r2SCAN run on ReGa26As27 in F-43m finished: net magnetic moment μ = 0.00 μB per atom
r2SCAN run on Zr36InGe17N18 in P-6m2 finished: net magnetic moment μ = 0.00 μB per atom
r2SCAN+rVV10 run on tetragonal Cu3AsS4 finished: net magnetic moment μ = 0.00 μB per atom
r2SCAN run on SnCu72Si23 in No. 187 finished: net magnetic moment μ = 0.00 μB per atom
r2SCAN run on PtSr6 in No. 62 finished: net magnetic moment μ = 0.07 μB per atom
r2SCAN run on La16CuSi11 in P-4 (remark: the magnetic order is undecided) finished: net magnetic moment μ = 0.06 μB per atom
r2SCAN+U run on wurtzite manganese(II) oxide finished: net magnetic moment μ = 0.00 μB per atom
PBE0 run on BaCa7F16 in Fm-3m finished: net magnetic moment μ = 0.00 μB per atom
r2SCAN+rVV10 run on Sc5AsTe5 in No. 12 finished: net magnetic moment μ = 0.00 μB per atom
r2SCAN run on Ag8Nb(BC4N4)7(CN)4 in R3 (remark: the magnetic order is undecided) finished: net magnetic moment μ = 0.03 μB per atom
r2SCAN run on Au2Pd3 in No. 12 (remark: the magnetic order is undecided) finished: net magnetic moment μ = 0.07 μB per atom
r2SCAN run on CaLaPt in P4/mmm finished: net magnetic moment μ = 0.00 μB per atom